As<sub>4</sub>Ba<sub>2</sub>Sr<sub>3</sub> (space group P2<sub>1</sub>/c) was studied in r²SCAN+rVV10 shifted to the HSE06 gap, where its theoretical onset energy in excess of the band gap E<sub>g</sub> equals 0.16 eV, its direct-transition absorption onset at α = 10 × 10⁴ cm⁻¹ equals 2.41 eV, its direct-transition absorption coefficient α(589 nm) equals 5.3 per μm and its photovoltaic efficiency limit of a 0.5 μm film from direct optical transitions equals 28.0 %.
Within r²SCAN+U, C<sub>2</sub>Li<sub>3</sub>Mn<sub>2</sub>Na<sub>3</sub>O<sub>14</sub>P<sub>2</sub> (space group P1) is found to have an average Na Bader charge of 0.89 e, an average Li Bader charge of 0.91 e, an average Mn Bader charge of 1.57 e, an average C Bader charge of 2.35 e, an average P Bader charge of 3.86 e and an average O Bader charge of -1.50 e.
Within DFT (r2SCAN), CaGa<sub>3</sub>Rh (space group I4mm) is found to have an imaginary part of the dielectric constant due to interband transitions at 0.5 eV of 51, an imaginary part of the dielectric constant due to interband transitions at 0.75 eV of 49, an imaginary part of the dielectric constant due to interband transitions at 1 eV of 42, an imaginary part of the dielectric constant due to interband transitions at 1.25 eV of 36, an imaginary part of the dielectric constant due to interband transitions at 1.5 eV of 30 and an imaginary part of the dielectric constant due to interband transitions at 2 eV of 14.
LaP<sub>2</sub>Sb (space group Cm) was studied in DFT (r2SCAN), where its percentage of solar radiation absorbed by an opaque slab equals 53 %, its visible light transmission (VLT) through a 10 nm film equals 26 %, its width of the hyperbolic region equals 0.00 eV and its mean imaginary dielectric constant ε₂ due to interband transitions at wavelengths of 800 to 2500 nm equals 12.
Within r²SCAN shifted to the HSE06 gap, F<sub>4</sub>KLiPb (space group P2<sub>1</sub>/m) is found to have a long-wavelength index of refraction of 1.59, a high-frequency relative permittivity of 2.54, a real part of the complex refractive index at 589 nm of 1.61, an optical birefringence (λ → ∞) of 0.027, a birefringence at 589 nm of 0.028 and an Abbe value of 39.
Within DFT (r2SCAN), O<sub>2</sub>Sn (space group I4/m) is found to have a m<sub>n</sub>* parallel to the (001) plane of 0.36 mₑ and an electron m* (∥ c) of 0.27 mₑ. Measurements on O2Sn (rutile, P42/mnm) find an electron mass of 0.299 m_e (single crystal, 7e+15 carriers per cm³, in the basal plane) and an electron mass of 0.234 m_e (single crystal, 7e+15 carriers per cm³, along c).
Within DFT (r2SCAN), Rh<sub>2</sub>Zn<sub>3</sub> (space group P4/m) (remark: metallic, and in good metals electrons carry most of the heat) is found to have a ratio of bulk to shear moduli (K/G) of 2.47, a longitudinal sound velocity v<sub>L</sub> of 5.11 km/s, a transverse sound velocity of 2.62 km/s, a mean sound velocity v<sub>m</sub> of 2.93 km/s, a T<sub>Debye</sub> of 367 K and a minimum lattice thermal conductivity κ<sub>min</sub> of 1.0 W/(m K).
Within DFT (r2SCAN), AgBa<sub>2</sub>Si<sub>3</sub> (space group Fmmm) is found to have an average Ba Bader charge of 1.25 e, an average Ag Bader charge of -0.52 e and an average Si Bader charge of -0.66 e.